Task: estimate the HSE06+SOC result for valence-band holes in parakeldyshite (Na2ZrSi2O7).
Answer: Seebeck coefficient at 600 K (doping 1e+18 per cm³) 744 μV/K, Seebeck coefficient at 600 K (doping 1e+19 per cm³) 545 μV/K, Seebeck coefficient at 600 K (doping 1e+20 per cm³) 347 μV/K and Seebeck coefficient at 600 K (doping 1e+21 per cm³) 155 μV/K

Task: estimate the r²SCAN+SOC result for conduction electrons in C3H10CaCl2N2O4 in P-1 (remark: The electrons are so heavy that they may hop rather than move in bands, which the calculation assumes).
Answer: Seebeck coefficient at 600 K (doping 1e+18 per cm³) -762 μV/K, Seebeck coefficient at 600 K (doping 1e+19 per cm³) -563 μV/K, Seebeck coefficient at 600 K (doping 1e+20 per cm³) -365 μV/K and Seebeck coefficient at 600 K (doping 1e+21 per cm³) -170 μV/K

Q: What does HSE06+SOC give for conduction electrons in lanthanum yttrium tantalum oxide (LaY2TaO7) in Cmcm?
A: The Seebeck coefficient at 600 K (doping 1e+18 per cm³) is -697 μV/K, the Seebeck coefficient at 600 K (doping 1e+19 per cm³) is -499 μV/K, the Seebeck coefficient at 600 K (doping 1e+20 per cm³) is -303 μV/K and the Seebeck coefficient at 600 K (doping 1e+21 per cm³) is -118 μV/K.

Task: estimate the r²SCAN+SOC result for conduction electrons in double perovskite Sr2LuNbO6.
Answer: Seebeck coefficient at 600 K (doping 1e+18 per cm³) -715 μV/K, Seebeck coefficient at 600 K (doping 1e+19 per cm³) -518 μV/K, Seebeck coefficient at 600 K (doping 1e+20 per cm³) -328 μV/K and Seebeck coefficient at 600 K (doping 1e+21 per cm³) -157 μV/K

Task: estimate the r²SCAN+SOC result for conduction electrons in cesium sodium vanadium oxide (Cs2NaVO4) in P2_1/m.
Answer: Seebeck coefficient at 600 K (doping 1e+18 per cm³) -761 μV/K, Seebeck coefficient at 600 K (doping 1e+19 per cm³) -562 μV/K, Seebeck coefficient at 600 K (doping 1e+20 per cm³) -364 μV/K and Seebeck coefficient at 600 K (doping 1e+21 per cm³) -170 μV/K

Q: What does HSE06+SOC give for valence-band holes in GeAs2O7 in P-1 (remark: The holes are so heavy that they may hop rather than move in bands, which the calculation assumes)?
A: The Seebeck coefficient at 600 K (doping 1e+18 per cm³) is 780 μV/K, the Seebeck coefficient at 600 K (doping 1e+19 per cm³) is 581 μV/K, the Seebeck coefficient at 600 K (doping 1e+20 per cm³) is 383 μV/K and the Seebeck coefficient at 600 K (doping 1e+21 per cm³) is 189 μV/K.

Q: What does r²SCAN+SOC give for electrons in AlB2-type TiB2 in P6/mmm (remark: The undoped crystal's own electrons and holes change the coefficient by 10 μV/K or more up to 10²¹ per cm³ at 300 K, up to 10²¹ at 600 K and up to 10²¹ at 900 K, and the second set's often at heavier doping and lower temperature too. Those values hang on the overlap, and on giving electrons and holes the same relaxation time. r2SCAN can close a real gap)?
A: The Seebeck coefficient at 600 K (doping 1e+18 per cm³) is -35 μV/K, the Seebeck coefficient at 600 K (doping 1e+19 per cm³) is -35 μV/K, the Seebeck coefficient at 600 K (doping 1e+20 per cm³) is -35 μV/K and the Seebeck coefficient at 600 K (doping 1e+21 per cm³) is -33 μV/K.

Q: What does HSE06+SOC give for electrons in AgInGeSe4 in I-4?
A: The Seebeck coefficient at 600 K (doping 1e+18 per cm³) is -381 μV/K, the Seebeck coefficient at 600 K (doping 1e+19 per cm³) is -194 μV/K and the Seebeck coefficient at 600 K (doping 1e+20 per cm³) is -66 μV/K.

Q: What does HSE06+SOC give for valence-band holes in trigonal Se in P3_121?
A: The Seebeck coefficient at 600 K (doping 1e+18 per cm³) is 685 μV/K, the Seebeck coefficient at 600 K (doping 1e+19 per cm³) is 487 μV/K, the Seebeck coefficient at 600 K (doping 1e+20 per cm³) is 289 μV/K and the Seebeck coefficient at 600 K (doping 1e+21 per cm³) is 98 μV/K.

Q: What does r²SCAN+SOC give for valence-band holes in ordered Mg0.4Cd0.6Te0.2S0.8 in I-4m2?
A: The Seebeck coefficient at 600 K (doping 1e+18 per cm³) is 687 μV/K, the Seebeck coefficient at 600 K (doping 1e+19 per cm³) is 489 μV/K, the Seebeck coefficient at 600 K (doping 1e+20 per cm³) is 293 μV/K and the Seebeck coefficient at 600 K (doping 1e+21 per cm³) is 95 μV/K.

Q: What does r²SCAN+SOC give for conduction electrons in silver scandium vanadium oxide (AgScV2O7) in C2?
A: The Seebeck coefficient at 600 K (doping 1e+18 per cm³) is -785 μV/K, the Seebeck coefficient at 600 K (doping 1e+19 per cm³) is -587 μV/K, the Seebeck coefficient at 600 K (doping 1e+20 per cm³) is -389 μV/K and the Seebeck coefficient at 600 K (doping 1e+21 per cm³) is -198 μV/K.

Task: estimate the HSE06+SOC result for valence-band holes in yttrium niobium oxide (YNbO4) in P2/c.
Answer: Seebeck coefficient at 600 K (doping 1e+18 per cm³) 706 μV/K, Seebeck coefficient at 600 K (doping 1e+19 per cm³) 508 μV/K, Seebeck coefficient at 600 K (doping 1e+20 per cm³) 315 μV/K and Seebeck coefficient at 600 K (doping 1e+21 per cm³) 159 μV/K